GdAgSe2 (R-3m) by r2SCAN -> bulk modulus 60 GPa
hexagonal Au1 Mg1 Sm1 (P-62m) by r2SCAN -> bulk modulus 73 GPa
6H-BaTcO3 by r2SCAN -> bulk modulus 141 GPa
trigonal Nb6 Rb1 S8 (P-3) by r2SCAN -> bulk modulus 101 GPa
D03 Ta3W (Fm-3m) by r2SCAN -> bulk modulus 229 GPa
tetragonal Al47 Ru1 Sc16 (I4/mmm) by r2SCAN -> bulk modulus 95 GPa
Na4RuO4 (I4/m) by r2SCAN -> bulk modulus 54 GPa
Cd3TeS2 (Cc) by r2SCAN+rVV10 -> bulk modulus 55 GPa
tetragonal Li1 Rb1 S1 (P4/nmm) by r2SCAN -> bulk modulus 27 GPa
monoclinic Ca2 Pu1 Ru2 (C2/c) by r2SCAN -> bulk modulus 60 GPa
rhombohedral Ca3 Fe12 Hg1 O48 Ti16 (R3) by r2SCAN+U -> bulk modulus 208 GPa
tetragonal As4 Cd1 Ga2 Sn1 (I-42m) by r2SCAN -> bulk modulus 63 GPa